When CuF2 (copper(II) fluoride) in Pnnm, no. 58 (start: r²SCAN) is calculated with G₀W₀@r²SCAN, the r2SCAN+G0W0 band gap is 2.76 eV, the G0W0/r2SCAN lowest spin-allowed direct bandgap is 3.00 eV, the energy separation between spin-up and spin-down conduction band edges from one-shot GW on r2SCAN is 2.33 eV and the quasiparticle spin splitting of the VB edge in r²SCAN-based G_0W_0 is 0.89 eV.
When Lu12BiTa3O28 in P2, no. 3 is calculated with r²SCANh, the net magnetization is 0.0 μB per atom.
When Pb2MnO4 in P42/mbc, no. 135 is calculated with r²SCAN+U, the ⟨γ⟩_Wulff is 0.44 J/m2, the proportion of the equilibrium particle surface occupied by the dominant facet type is 38 %, the flatness of the Wulff construction is 1, the elongation of the crystal's equilibrium form is 2.03, the sphericity of the Wulff shape is 0.89 and the 5 nm particle formation energy is -1.501 eV per atom.
When LaPt2Au3 in Imm2, no. 44 is calculated with LDA, the bulk modulus K is 175 GPa.
We ran r2SCAN on the Hf2Sn(101) surface in Pnma, no. 62 and found that its E_surf is 1.7 J/m2.
We ran RPBE on the Zr4Ge4Sb3As(001) surface in P4mm, no. 99 and found that its H adsorption energy (RPBE) is -0.07 eV.
When DyRuSi2 in Immm, no. 71 is calculated with r2SCAN, the volume per atom is 18 A^3/atom.
When the (101) surface of CuMg(OH)3 in P212121 is calculated with r²SCAN+U+rVV10, the E_surf is 0.7 J/m2.
We ran r2SCAN on the rocksalt lanthanum monoxide(100) surface in Fm-3m, no. 225 (slab: large) and found that its r2SCAN-calculated hydrogen adsorption energy ΔE_H is -0.68 eV, its ΔE_ads(CH3) at the r²SCAN level is -0.04 eV and its E_ads(H) − E_ads(CH3) (r²SCAN) is -0.64 eV.
We ran r²SCAN+rVV10 on Na2SrTeI2 in Pmmn, no. 59 and found that its formation enthalpy is -1.6 eV per atom.
When Cs3SbO4 in Pmmn, no. 59 is calculated with r2SCAN, the density ρ is 4.75 g/cm^3, the energy relative to competing phases is 7 meV atom⁻¹ and the E_coh is 3.70 eV per atom.
We ran r²SCAN+rVV10 on Rb2BaO2 in R-3m and found that its volume per atom is 25 A^3/atom.